Calculated properties

Compound & Space group & Case & Functional & Remark & Result \\
\hline
clean NiSi(010) surface (indexed in Pnma with b as the shortest axis) & - & N atom (in C8H24N4Ta; bonded to 2 C and Ta; one of 2 alike) of reacted Ta(NMe2)5 (split into C8H24N4Ta (on Ni and Si) and C2H6N (on Ni and Si)), coverage 0.44 per nm² & r²SCAN ΔSCF on r²SCAN+rVV10 geometries & not checked against measurements; the thin slab distorts; the surface is metastable, as it has a lower form; other products may be lower; a charge-transfer final state, so the main line may lie higher & core-level N 1s binding-energy shift (relative to N bonded to 2 C and Ta in gaseous Ta(NMe2)5, a mean over 5 such atoms, after adding the adsorbate-free surface's work function) 0.36 eV; final-state (screening) part of the N 1s shift (relative to N bonded to 2 C and Ta in gaseous Ta(NMe2)5, a mean over 5 such atoms, after adding the adsorbate-free surface's work function) -1.68 eV \\
hydroxylated rutile SnO2(110), with 4.7 terminal OH and 4.7 bridging OH per nm² & - & reaction O-SnI3* + H2O → O-SnI2(OH)* + HI (co-reactant's ligand exchange; following O-H* + SnI4 → O-SnI3* + HI; the grafted Sn is bonded to one O and one OH of the surface), 1.29 nm² cell & transition-state theory on r²SCAN+rVV10 & this method missed its lab check on barriers; sensitive to the slab's thickness; the products lie above the transition state; the saddle may be that of another motion & decadic logarithm of the rate of passage over the barrier (s⁻¹ per empty site) starting from gas at 1 Torr and 100 °C -2.4; decadic logarithm of the rate of passage over the barrier (s⁻¹ per empty site) starting from gas at 1 Torr and 200 °C -1.2; decadic logarithm of the rate of passage over the barrier (s⁻¹ per empty site) starting from gas at 1 Torr and 300 °C -0.4; decadic logarithm of the rate of passage over the barrier (s⁻¹ per empty site) starting from gas at 1 Torr and 400 °C 0.2; log10 k for the surface reaction of the adsorbed reactant (k in s⁻¹, 100 °C) -0.5; log10 k for the surface reaction of the adsorbed reactant (k in s⁻¹, 200 °C) 2.6 \\
MFM capacitor of tetragonal (P4mm) KNbO3 (001) with its Ru-terminated RuAl(001) top and bottom electrodes shorted & - & 16 cation planes thick, ending in NbO2 below and KO above, CsCl-type RuAl strained to fit the film, abrupt single-domain model & RPBE on r²SCAN+rVV10 geometries & not checked against measurements; the electrode is strained by up to 5.8%; sensitive to the k-mesh; carriers spilled into the film in r2SCAN+rVV10, so barriers and fields reflect a pinned band edge, not the interface & up-minus-down polarization difference in n-type SBH, averaged over both electrodes 0.19 eV \\
aqueous [Ce(HSO4)(H2O)8]³⁺ & - & tricapped trigonal prismatic, singlet, ligand bound by 1 sulfuryl O, protonated at sulfuryl O; ligand, in any protonation state: sulfate & B3LYP-D4/C-PCM with no outer waters & - & bond distance d(O–H) for the H with the most positive atomic charge 0.974 Å; zero-point energy (ZPE) 593.2 kJ mol⁻¹; Ce coordination number 9 \\
attack of OH⁻ on SiF3-OHf(OH)3 (a cluster representing hafnium silicate) that breaks the Si–O bond in water & - & 3 further explicit waters, etchant at 1 mol/L, associative path & ωB97M-V/SMD//B3LYP-D4 & this method missed its lab check; the metal has fewer neighbors than in many solids, so may react far more easily than its film; the metal may hold too few waters; forms with a further bridge, which can be much lower, were left out & gas-phase ΔEel part of the activation Gibbs energy at 25 °C 29.3 kJ mol⁻¹; continuum solvation contribution to the Gibbs energy of activation at 25 °C 22.4 kJ mol⁻¹; zero-point component ΔE_ZPE of the Gibbs activation energy at 25 °C -12.9 kJ mol⁻¹; thermal enthalpy component of the free energy barrier at 25 °C -5.3 kJ mol⁻¹; entropy term (-TΔS) of the free energy barrier at 25 °C 10.8 kJ mol⁻¹ \\
4H-SiC & - & complex formed by an As substitutional on Si and N in an interstitial position, in its lowest form at each charge & HSE06 & the pair may not be bound; not checked against measurements & change in defect formation energy at -1.5% volumetric strain under hydrostatic deformation, charge state +2, Fermi level at the VBM 281 meV; change in defect formation energy at +1.5% volumetric strain under hydrostatic deformation, charge state +2, Fermi level at the VBM -270 meV; E_form(ε_biax = -2%) − E_form(ε_biax = 0), (001) plane, q = +2, EF = EV 822 meV; E_form(ε_biax = +2%) − E_form(ε_biax = 0), (001) plane, q = +2, EF = EV -540 meV; change in defect formation energy at -1% strain under uniaxial stress along [100] for charge state +2, most favorable orientation, Fermi level at the VBM 178 meV; change in defect formation energy at +1% strain under uniaxial stress along [100] for charge state +2, most favorable orientation, Fermi level at the VBM -140 meV \\
MgO & - & complex formed by a B substitutional on Mg and a Ti substitutional on Mg, charge +1, C1 symmetry, local vibrational mode: the 3rd highest of 4, mostly of atoms other than the defect's B & PBEsol at r²SCAN's lattice & its lab check passed, but had no case like this & harm. freq. 801 1/cm \\
HfO2 & Pca21, orthorhombic & complex formed by a La substitutional on Hf and a Ta substitutional on Hf, charge -1, spin 1/2, about C1 symmetry, nucleus: Ta with 7 O at 1.94 to 2.26 Å, part of the defect and with the most spin & r²SCAN on HSE06 geometries & transition-metal guests' couplings missed their lab check; the electron may be partly the host's own; the orbital term is left out, and may be large; the isotropic part lacks core polarization; in a test radical the isotropic part was over 25% off the all-electron value & dipolar hyperfine coupling constant of ¹⁸¹Ta (T in A∥ = a_iso + 2T) 64.3 MHz \\
β-Ga2O3 & C2/m & As on Ga's site, on the Ga site with 6 O neighbours at a mean 2.00 Å, net spin 1 μB at charge +1 and 0 μB at charge 0, in a metastable form at charge +1 & HISS & one charge is never the lowest (negative U) & generalized coordinate change ΔQ, charge states +1/0 3.13 amu^½ Å; max. atomic displacement, +1/0 0.29 Å \\
MoO2Cl2 adsorbed on Mo(321) precovered with 5.4 Si per nm² & - & 1.11 nm² cell & rev-vdW-DF2 & this method missed its lab check on clean surfaces; it may split as it lands; an adsorbed state may be short-lived & adsorption energy penalty vs. the clean surface (positive = weaker binding) 2.28 eV \\
baddeleyite (ZrO2) & - & As substitutional on O, on the O site with 4 Zr neighbours at a mean 2.21 Å, net spin 0 μB at charge +3 and 1 μB at charge +2, in a metastable form at charge +2 & r2SCAN & it has rearranged away from the named sites; one charge is never the lowest (negative U); from an extrapolated curve; such barriers missed their lab check, and real ones can be far lower & electron capture barrier Eb (classical, CCD, initial charge state q = +3) 0.00 eV; Marcus activation energy for electron capture by the defect in charge state +3 0.01 eV \\
gaseous MoCl2(NCMe)2 & - & name: bis(acetonitrile)dichloromolybdenum & binary-encounter-Bethe (BEB) theory on G0W0 levels//ωB97X-D3(BJ) & not checked against measurements & total cross section for ionization by electron impact at 50 eV 28.3 Å²; total cross section for ionization by electron impact at 70 eV 29.1 Å²; total cross section for ionization by electron impact at 100 eV 27.8 Å²; total cross section for ionization by electron impact at 200 eV 21.6 Å²; total cross section for ionization by electron impact at 500 eV 12.5 Å²; total cross section for ionization by electron impact at 1000 eV 7.53 Å² \\
O vacancy near the interface of SiO2 on Si0.75Ge0.25(001) strained to Si & - & 5.7 Å into the amorphous SiO2 from interface 1, total charge 0, reaction: Si-Si + a free H atom → Si• + H-Si, or a bridge of H & LC-ωPBE & one path at one site in one model; may include a change elsewhere in the stack; not checked against measurements & EIS relative to neutral site + free H atom 0.03 eV; relative energy of the transition state, referenced to the neutral site plus a free H atom 0.08 eV; E_final (ref. neutral site + isolated H atom) -2.18 eV \\
w-AlN with 25% of the cation sites occupied by Mg and 25% by Zr (dopants filling adjacent c-planes in sequence) & - & stress-free, Al24Mg12Zr12N48 cell, lowest unconstrained path found for polarization reversal in 48 formula units & r²SCAN+rVV10 & - & transition-state volume per cation 23.72 Å³; (c/a)_TS 1.356; calculated bandgap (at the transition state) 2.67 eV \\
2H-WS2 & - & complex formed by the W vacancy and H in an interstitial position, 2H polytype, at the measured lattice, charge 0, Cs symmetry & PBEsol & - & H–S bond length at the defect 1.376 Å \\
non-crystalline In2O3 & - & In atom (bonded to 6 O at 2.06 to 2.34 Å) (the higher in coupling of 2 such), defect-free, quenched sample 6 & r²SCAN with semicore states & such values missed their lab check, which had only other elements; a learned potential made the glass & indium-115 quadrupolar coupling C_Q 203 MHz \\